Computed values

| crystal | space group | case | method | remark | result | experimental value |
|---|---|---|---|---|---|---|
| CuHg2GaTe4 | Cm | - | hybrid DFT (HSE06) | doubtful: the gap is so narrow that the bands may be inverted | harmonic mean of the directional hole effective masses 0.128 m₀ | - |
| Ti2N | Pmmn | - | DFT (r2SCAN) | - | density 4.870 g/cm^3; ⟨dNN⟩ 2.064 Å; unit-cell edge length a 3.016 Å; lattice constant b 4.135 Å; unit-cell parameter c 6.001 Å; average Ti-site bond length (first coordination sphere) 2.074 Å | Ti2N (P42/mnm): density = 4.91 g/cm³ (X-ray density) |
| In4AlGaP4Sb2 | P1 | - | DFT (PBEsol) | - | min. optical phonon freq. at Γ (imag. as negative) 44.20 cm⁻¹ | - |
| CuAu-ordered CuGaSe2 | - | - | BEEF-vdW | - | min. optical phonon freq. at Γ (imag. as negative) 68.40 cm⁻¹ | - |
| W3N2 | R-3m | - | hybrid DFT (HSE06) | - | calculated band gap 0.00 eV | - |
| chalcopyrite CdSiAs2 | I-42d | +2% biaxial strain in the (100) plane, other dimensions held | hybrid DFT (HSE06) | without LO-TO splitting | highest-frequency Γ mode without LO–TO splitting 377 cm⁻¹ | - |
| Mg4TeSe3 | Pm-3m | (111) biaxial strain, ε = -2% | PET-OMat-S (machine-learned potential) | - | atomic volume 21.8 A^3/atom | - |
| Al7As4Sb3 | R3m | - | GAM | - | formation enthalpy 0.29 eV per atom | - |
| Al6PAs5 | P-4m2 | at 2 gigapascals | M06-2X | - | calculated band gap 4.00 eV | - |
| ScRhPtAu | Pmmm | - | r2SCAN-L | - | electronic DOS in a window of about ±0.2 eV centered on the Fermi energy 0.774 states/eV per atom; mean Fermi velocity ⟨vF⟩ 3.374 10⁵ m/s | - |
| PbSi9 | Imm2 | - | PET-OMAD-S (machine-learned potential) | - | atomic volume 21.5 A^3/atom | - |
| Ga4TeSeS2 | Cm | - | rVV10 | - | bulk modulus B0 29 GPa | - |